First-principles data

At the r2SCAN+U level, CoF$_{3}$ (No. 20) shows a maximal altermagnetic spin-splitting energy of 0.21 eV, a mean altermagnetic spin-splitting energy ⟨ΔE⟩ of 0.039 eV and a stabilization energy of the best altermagnetic state over the best non-altermagnetic state of 31.5 meV per magnetic atom.
According to r2SCAN+U, LiV4OF7 (P4mm) has a maximal altermagnetic spin-splitting energy of 0.63 eV, a mean altermagnetic spin-splitting energy ⟨ΔE⟩ of 0.185 eV and a stabilization energy of the best altermagnetic state over the best non-altermagnetic state of 4.4 meV per magnetic atom.
According to r2SCAN+rVV10, Cu$_{2}$TlF$_{7}$ (No. 74) has a maximal altermagnetic spin-splitting energy of 0.18 eV, a mean altermagnetic spin-splitting energy ⟨ΔE⟩ of 0.033 eV and a stabilization energy of the best altermagnetic state over the best non-altermagnetic state of 0.4 meV per magnetic atom.
At the r2SCAN+U level, schafarzikite-type NiSb$_{2}$O$_{4}$ shows a maximal altermagnetic spin-splitting energy of 0.23 eV and a stabilization energy of the best altermagnetic state over the best non-altermagnetic state of 2.9 meV per magnetic atom.
At the r2SCAN level, BaNiS2 (I212121) shows a maximal altermagnetic spin-splitting energy of 0.27 eV, a mean altermagnetic spin-splitting energy ⟨ΔE⟩ of 0.052 eV and a stabilization energy of the best altermagnetic state over the best non-altermagnetic state of 20.0 meV per magnetic atom.
At the r2SCAN level, CoCuRbF$_{6}$ (No. 15) shows a maximal altermagnetic spin-splitting energy of 0.33 eV, a mean altermagnetic spin-splitting energy ⟨ΔE⟩ of 0.087 eV and a stabilization energy of the best altermagnetic state over the best non-altermagnetic state of 11.4 meV per magnetic atom.
At the r2SCAN+rVV10 level, ScAgRbF$_{6}$ (No. 74) shows a maximal altermagnetic spin-splitting energy of 0.21 eV, a mean altermagnetic spin-splitting energy ⟨ΔE⟩ of 0.039 eV and a stabilization energy of the best altermagnetic state over the best non-altermagnetic state of 0.0 meV per magnetic atom.
At the r2SCAN+U+rVV10 level, MnNiBr$_{4}$ (No. 18) shows a maximal altermagnetic spin-splitting energy of 0.35 eV, a mean altermagnetic spin-splitting energy ⟨ΔE⟩ of 0.049 eV and a stabilization energy of the best altermagnetic state over the best non-altermagnetic state of 4.2 meV per magnetic atom.
At the r2SCAN+U level, CoMnO2(OH)2 (Fdd2) shows a maximal altermagnetic spin-splitting energy of 0.47 eV, a mean altermagnetic spin-splitting energy ⟨ΔE⟩ of 0.072 eV and a stabilization energy of the best altermagnetic state over the best non-altermagnetic state of 0.0 meV per magnetic atom.
According to r2SCAN+rVV10, CoCl$_{2}$ (No. 122) has a maximal altermagnetic spin-splitting energy of 0.06 eV and a stabilization energy of the best altermagnetic state over the best non-altermagnetic state of 6.8 meV per magnetic atom.
According to r2SCAN+U, FeMnCl$_{4}$ (No. 113) has a maximal altermagnetic spin-splitting energy of 0.58 eV and a stabilization energy of the best altermagnetic state over the best non-altermagnetic state of 7.0 meV per magnetic atom.
At the r2SCAN level, MnC2N2 (#102) shows a maximal altermagnetic spin-splitting energy of 0.04 eV and a stabilization energy of the best altermagnetic state over the best non-altermagnetic state of 0.2 meV per magnetic atom.
According to r2SCAN+U, FeClF$_{2}$ (No. 20) has a maximal altermagnetic spin-splitting energy of 0.18 eV, a mean altermagnetic spin-splitting energy ⟨ΔE⟩ of 0.036 eV and a stabilization energy of the best altermagnetic state over the best non-altermagnetic state of 28.6 meV per magnetic atom.
According to r2SCAN+U, FeLiO$_{2}$ (No. 33) has a maximal altermagnetic spin-splitting energy of 0.18 eV, a mean altermagnetic spin-splitting energy ⟨ΔE⟩ of 0.019 eV and a stabilization energy of the best altermagnetic state over the best non-altermagnetic state of 50.5 meV per magnetic atom.
At the r2SCAN level, CuFeO$_{5}$As (No. 15) shows a maximal altermagnetic spin-splitting energy of 0.34 eV, a mean altermagnetic spin-splitting energy ⟨ΔE⟩ of 0.062 eV and a stabilization energy of the best altermagnetic state over the best non-altermagnetic state of 20.9 meV per magnetic atom.
At the r2SCAN+U level, Mg4Co2TiO8 (I4/mmm) shows a maximal altermagnetic spin-splitting energy of 0.33 eV, a mean altermagnetic spin-splitting energy ⟨ΔE⟩ of 0.066 eV and a stabilization energy of the best altermagnetic state over the best non-altermagnetic state of 21.9 meV per magnetic atom.